Simulation summary

An ordered alloy with Al on 1 of 4 Ga sites in GaN (space group P63mc) (wurtzite structure, neutral Ga3AlN4 cell of symmetry P3m1, Al fills whole (0001) planes, in tension along [0001], other stresses relaxed) was studied in DFT (PBEsol), where its true stress in tension at 14.3% strain equals 35.3 GPa, its true stress in tension at 15% strain equals 35.2 GPa, its true stress in tension at 16.2% strain equals 34.3 GPa and its true stress in tension at 17.5% strain equals 31.4 GPa.

the reaction of SiF3(OS(O)2(OH)) with H3PO4 in water to give SiF3(OP(O)(OH)2) and H2SO4 (1 M in pure H2O, no dissociation, no explicit solvent waters) was studied in r2SCAN-D4/SMD//B3LYP-D4 (remark: checked against only a few measurements), where its change in Gibbs energy on reaction at 25 °C equals -24.3 kJ mol⁻¹.

The N(C) defect in 4H-CSi (4H polytype, C(h) site, q = +1, no phonon-carrier scattering, defect concentration 1×10²⁰ cm⁻³) was studied in r2SCAN + T-matrix and Boltzmann transport (remark: this method missed its lab check on dopants that give free carriers; the defect's scattering is probably a little low), where its avg. phonon-defect relaxation rate 1/τ_def (f = 2 THz) equals 0.0028 ns⁻¹, its avg. phonon-defect relaxation rate 1/τ_def (f = 3 THz) equals 0.015 ns⁻¹, its avg. phonon-defect relaxation rate 1/τ_def (f = 4 THz) equals 0.052 ns⁻¹, its avg. phonon-defect relaxation rate 1/τ_def (f = 6 THz) equals 0.33 ns⁻¹, its avg. phonon-defect relaxation rate 1/τ_def (f = 8 THz) equals 1.7 ns⁻¹ and its avg. phonon-defect relaxation rate 1/τ_def (f = 12 THz) equals 11 ns⁻¹.

Within DFT (PBEsol), interstitial O at the asymmetric 70° grain boundary (10 -6 -4 1)/(8 -6 -2 -9) in hcp Ru (site ranked 26 of 137 from the most stable by a learned potential, 0.99 solute atoms per nm²) (remark: not checked against measurements) is found to have an E_seg relative to the most stable site in bulk Ru (negative if bound) of -1.93 eV.

Within detailed balance with unit sticking on RPBE//rev-vdW-DF2, AlBrCl2* on Al/Sc-terminated Al3Sc(111) (remark: the same calculation in rev-vdW-DF2 missed its lab check on binding energies) is found to have a log10 of the thermal desorption rate constant k_des in s⁻¹ at 200 °C of 6.2, a log10 of the thermal desorption rate constant k_des in s⁻¹ at 300 °C of 8.0 and a log10 of the thermal desorption rate constant k_des in s⁻¹ at 400 °C of 9.1.

gaseous SeF6 (name: selenium hexafluoride) was studied in binary-encounter-Bethe (BEB) theory on Hartree-Fock orbitals with an ωB97M-V threshold (remark: not checked against measurements; its ionization threshold is unsure), where its total electron impact ionisation cross-section at 20 eV equals 0.369 Å², its total electron impact ionisation cross-section at 30 eV equals 2.60 Å², its total electron impact ionisation cross-section at 50 eV equals 5.64 Å², its total electron impact ionisation cross-section at 70 eV equals 7.13 Å², its total electron impact ionisation cross-section at 100 eV equals 7.99 Å² and its total electron impact ionisation cross-section at 200 eV equals 7.71 Å².

Atomic site-swapping disorder in RhSi (space group Pnma) (long-range atomic order 0.76, ordered limit 1, random limit 0) was studied in DFT (PBEsol) (remark: the lattice partly rebuilt itself on relaxing; a cell changed shape, which a film might not allow), where its RMS atomic displacement from lattice sites equals 0.58 angstrom and its largest principal strain against the perfect crystal at equal volume (in any cell, uncertain by up to 2 points) equals 7.2 %.

Within r2SCAN+rVV10, a freestanding 6-cation-layer (-201) slab cleaved from bulk C2/m β-Ga2O3 (indexed on a 12.2 × 3.0 × 5.8 Å cell, 2×1 cell, with 1 × (O replaced by 2 F) on each face per 45 Å² cell) (remark: not checked against measurements) is found to have a surface relaxation of the metal-layer spacing d_1,2 compared with the bulk crystal (first layer outermost, mean of both surfaces) of -8.6 %, a surface relaxation of the metal-layer spacing d_2,3 compared with the bulk crystal (first layer outermost, mean of both surfaces) of 1.4 % and a surface relaxation of the metal-layer spacing d_3,4 compared with the bulk crystal (first layer outermost, mean of both surfaces) of 1.1 %.

An O atom (bonded to 2 In, 1 Ga and 1 Zn; 3.81 Å from the defect) at interstitial H (charge -1; as a hydroxyl; nearest metals Ga at 2.3 Å, Ga at 2.4 Å, Ga at 2.7 Å, Zn at 2.7 Å and Zn at 2.7 Å) in amorphous InGaZnO4 was studied in HSE06 on r2SCAN geometries (remark: such values missed their lab check; a learned potential made the glass; the structure isn't a minimum in HSE06; it may ionize in a larger cell; metals trap two of the electrons, and in HSE06 such forms are almost never as stable as charge +1; includes a lasting rearrangement of the glass), where its C_Q(¹⁷O) equals -3.35 MHz.

Within r2SCAN+rVV10, the reaction Hf(NMe2)4 → Hf(NMe2)3* + NMe2* (dissociative adsorption) on (2×1) oxygen-covered W(110) surface at half-monolayer coverage in threefold sites (1.13 nm² simulation cell) is found to have a zero-point vibrational energy (ZPVE) correction to the reaction energy of the product relative to the separated reactants of 0.03 eV.

Within scalar-relativistic Hartree-Fock, an isolated pair of neutral Te and Pt atoms (lowest electronic state found, relative to the separate atoms) (remark: not checked against measurements; lacks spin-orbit coupling, which matters here) is found to have a V(r = 2 Å) of 1.569 eV and a V(r = 2.2 Å) of -0.470 eV.

Ti in place of Al in the a-Al2O3 stack between TiN(001) electrodes (at interface 1, 2.0 Å from the electrode's outer plane, bonded to 4 O, 8.6×10¹³ per cm²) was studied in LAK (remark: one site in one model; the defect moves or rebonds away from this site), where its number of electrons transferred from the defect to the electrode (Bader) equals 0.02 and its Bader charge on Ti equals 2.03 e.

Within r2SCAN + harmonic transition-state theory, an O vacancy near the interface of HfO2/SiO2 on Si(001) (0.3 Å into the Si from interface 1, the upper (001) face of Si against SiO2, total charge 0, reaction: Si-Si + NH3 → Si-NH2 + H-Si) (remark: one path at one site in one model; only H's modes are counted; no tunnelling; not checked against measurements) is found to have a k_f,H/k_f,D at 125 °C of 5.3, a k_f,H/k_f,D at 400 °C of 2.7, a hydrogen/deuterium rate ratio of the back reaction at 125 °C of 1.9 and a hydrogen/deuterium rate ratio of the back reaction at 400 °C of 1.6.

gaseous MoCpMe⁻ (doublet, anion of: (cyclopentadienyl)(methyl)molybdenum) was studied in PBE0-D3(BJ)//ωB97X-D3(BJ), where its electronic energy of the sextet relative to the doublet equals 0.03 eV and its electronic energy difference E(quartet) − E(doublet) equals 0.28 eV.

Within r2SCAN + a Boltzmann size-effect model, LiPd2Sn (space group Fm-3m) ((110) surface orientation, in-plane transport direction orthogonal to [1-10], no grain boundaries, purely diffuse surface scattering) (remark: not checked against measurements; its bulk resistivity comes from a calculation that missed its lab check; the phonons aren't converged; the lattice has imaginary phonons at 295 K in one or more functionals) is found to have an electrical resistivity as a 5 nm thin film at 295 K of 16.9 μΩ·cm, an electrical resistivity as a 10 nm thin film at 295 K of 13.4 μΩ·cm and an electrical resistivity as a 20 nm thin film at 295 K of 11.4 μΩ·cm.

an isolated pair of neutral Mo and Au atoms (lowest electronic state found, relative to the separate atoms) was studied in scalar-relativistic Hartree-Fock (remark: not checked against measurements), where its V(r = 0.35 Å) equals 11070.4 eV, its V(r = 0.4 Å) equals 7608.6 eV, its V(r = 0.45 Å) equals 5300.8 eV, its V(r = 0.5 Å) equals 3768.8 eV, its V(r = 0.6 Å) equals 2057.4 eV and its V(r = 0.7 Å) equals 1196.5 eV.

gaseous Mo(NtBu)2 (name: bis(tert-butylimido)molybdenum) was studied in ωB97M-V//ωB97X-D3(BJ) (remark: a ground state's spin is unsure), where its positive-ion energy change on relaxing from the neutral's geometry equals -0.19 eV and its change in anion energy upon geometry optimization from the neutral structure equals -0.30 eV.

The band of the symmetric Si-H stretch of SiH3 bonded to Si (2 modes per cell) at the reacting site after the step Si2H6(g) → SiH3* + SiH3* (at the two atoms of one dimer (bare Si and bare Si)) on otherwise H-covered Si(001)-2×1 (2.4 nm² cell) was studied in rev-vdW-DF2 (remark: the product may have lower forms), where its mean length of the bonds involved in the stretch equals 1.497 angstrom.

Within r2SCAN+rVV10, acetic acid adsorbed on bare Mo(110) (coverage 0.89 per nm², intact) is found to have a shortest interfacial O-Mo bond, adsorbate O to substrate Mo of 2.13 angstrom, a shortest interfacial C-Mo bond, adsorbate C to substrate Mo of 2.16 angstrom, a largest C-O bond length change, adsorbed minus free molecule of 0.246 angstrom, a largest C-H bond length change, adsorbed minus free molecule of 0.009 angstrom and a largest O-H bond length change, adsorbed minus free molecule of 0.006 angstrom.

a cluster of 4 W atoms on TiN(111) where the next N layer is replaced in full by O (best structure from the search, no reaction with the substrate) was studied in DFT (PBEsol) (remark: the same calculation in r2SCAN+rVV10 missed its lab check; rests on an intact structure that is metastable against reacting with the surface; an idealized termination), where its ΔE for detaching one adatom to infinite separation on the surface equals 1.54 eV and its E_2 + E_2 − E_N (adsorbed clusters, N the total number of atoms) equals 3.82 eV.

Within ωB97M(2)//PBE0-D3(BJ), the gas-phase reaction Nb(CH3O)5 → NbH(CH3O)4 + HCHO (remark: not checked against measurements) is found to have an enthalpy change for the reaction at 298 K of 207.1 kJ mol⁻¹.

Within binary-encounter-Bethe (BEB) theory on Hartree-Fock orbitals with an ωB97M-V threshold, gaseous AlMe(OAc) (name: (acetato)(methyl)aluminium) (remark: not checked against measurements) is found to have a Maxwellian EII rate coefficient at kT_e = 2 eV of 8.1e-16 m³/s, a Maxwellian EII rate coefficient at kT_e = 3 eV of 4e-15 m³/s, a Maxwellian EII rate coefficient at kT_e = 5 eV of 1.9e-14 m³/s and a Maxwellian EII rate coefficient at kT_e = 10 eV of 8.8e-14 m³/s.

splitting of chemisorbed SiCl2I into adsorbed SiClI and a chlorine adatom on Si-terminated C54-type TiSi2(111) was studied in r2SCAN+rVV10//rev-vdW-DF2 (remark: the same calculation in rev-vdW-DF2 missed its lab check), where its reaction barrier measured from the adsorbed reactant equals 0.28 eV.

Within HSE06 hybrid DFT, a peroxide center from intrinsic hole trapping (q = +2) in amorphous indium-gallium-zinc oxide with a metal atom ratio of 2:1:3 (on atoms within a few Å of an O site at the top of the valence band, originally bonded to Zn at 2.00 Å, Zn at 2.00 Å, Zn at 2.05 Å, In at 2.14 Å, Fermi level at the conduction band minimum, against the perfect film) (remark: a learned potential made the glass; not checked against measurements, and a related check on crystals missed; one site in one model) is found to have an energy of formation for charge state +2 of 2.83 eV.

Within r2SCAN meta-GGA, polar orthorhombic (Pca21) Hf0.5Zr0.5O2 with Ti on 6.25% of the cation sites (stress-free, one quasi-random Hf15Zr15Ti2O64 cell, single domain, axis 1 the long one and 3 along the polarization as counted from fluorite) (remark: not checked against measurements) is found to have a piezoelectric strain constant d33 of -2.4 pm/V, a piezoelectric strain constant d31 of -9.1 pm/V, a piezoelectric strain constant d32 of -2.7 pm/V, a piezoelectric strain constant d15 of -7.7 pm/V, a piezoelectric strain constant d24 of 6.7 pm/V and an effective piezoelectric coefficient d33,f of a clamped film along c of -4.92 pm/V.

Within a collision-limit estimate on r2SCAN-D4//PBE0-D3(BJ), the gas-phase reaction AlHF2 → AlHF + F (remark: not checked against measurements) is found to have a log10 k_∞ (s⁻¹), upper bound, 200 °C of -53.7, a log10 k_∞ (s⁻¹), upper bound, 300 °C of -41.3 and a log10 k_∞ (s⁻¹), upper bound, 400 °C of -32.6.

Within HSE06 hybrid DFT, interstitial As in rutile GeO2 (space group P42/mnm) is found to have a shortest As–O separation, defect charge +3 of 1.73 angstrom and a shortest As–O separation, defect charge +1 of 1.88 angstrom.

Within r2SCAN+rVV10, the reaction Si-O + HCl → Si-Cl + H-O of one molecule with one Si-O bond in 7 at.% F-doped silica glass (SiOF) modeled as Si36F8O68 (lowest value found among bonds of this type) (remark: barely checked against measurements; the glass is a bond-switching model; probably about 0.2 eV too low, to judge by coupled cluster on molecules) is found to have a barrier height ΔE‡ relative to the infinitely separated molecule and glass of 0.82 eV.

Within one-shot HSE06 on r2SCAN+rVV10 orbitals and geometries, a Pca2_1 ZrO2 (011) slab in vacuum (8 cation layers) (polar c axis, 2 O replaced with F (2 F per O) on each face of a 38 Å² surface cell) (remark: not checked against measurements; it may have no barrier to the lower form; only metastable; the k-mesh can miss a band edge) is found to have an electron affinity (EA) based on the bulk conduction band edge, on the face with positive polarisation charge of 3.94 eV and a depth of the bulk conduction band minimum below the vacuum level of the negative polar face of 5.40 eV.

the bond scission of adsorbed OC(O)CC(O)CFO that gives OC(O)CC(O)CO* and F* on copper (111) was studied in r2SCAN+rVV10//rev-vdW-DF2 (remark: not checked against measurements), where its reaction energy for separately adsorbed reactants and products equals 0.39 eV.

Within harmonic transition-state theory on optB88-vdW//rev-vdW-DF2, the reaction Rh(Me-amd)* + O* → Rh* + CH3NC(CH3)(O)NCH3* on Rh(111) (Me-amd: N,N'-dimethylacetamidinate) (remark: the same calculation in rev-vdW-DF2 missed its lab check on barriers; the saddle is only one stage's, and another may be higher; the barrier may be too low, as DFT didn't follow the whole path; DFT didn't follow the whole path) is found to have a lg(k_f/s⁻¹) at 200 °C, site-normalised, unit coverages of 0.3, a lg(k_f/s⁻¹) at 300 °C, site-normalised, unit coverages of 2.4 and a lg(k_f/s⁻¹) at 400 °C, site-normalised, unit coverages of 3.8.

Within rev-vdW-DF2, surface-bound O atom on Si-terminated Mo5Si3(110) is found to have a sum of net atomic Bader charges over the adsorbate of -1.34 e, an adsorption-induced work function shift Δφ for a surface area of 1.01 nm² per adsorbate of 0.03 eV and a highest harmonic vibrational frequency of the adsorbate of 494 cm^-1.